First-principles data

HSE06 gives the F–H complex (F_i–H_i) in GaInO4Zn in P2/m, No. 10 (Ga and Zn ordered in rows, charge +1, spin 1/2, about C1 symmetry, nucleus: In with 6 O at 2.15 to 2.26 Å, 3.16 Å from the atom with the most spin) (remark: a lower, rearranged state exists; the isotropic part lacks core polarization) a smallest-magnitude principal value of the ¹¹⁵In hyperfine tensor of -11.5 MHz, an A(¹¹⁵In) principal value (second largest in magnitude) of -11.8 MHz and a ¹¹⁵In HFC tensor principal value of greatest magnitude of -12.3 MHz.
HSE06 gives Cu on In's site in bixbyite In2O3 in Ia-3 (charge -1, spin 1/2, on the In site with 6 O at a mean 2.19 Å, about C2 symmetry, nucleus: In with 6 O at 2.11 to 2.22 Å, 3.4 Å from the atom with the most spin, mean of 2 alike) (remark: the isotropic part lacks core polarization) a smallest-magnitude principal value of the ¹¹⁵In hyperfine tensor of -9.68 MHz, an A(¹¹⁵In) principal value (second largest in magnitude) of -10.6 MHz and a ¹¹⁵In HFC tensor principal value of greatest magnitude of -10.7 MHz.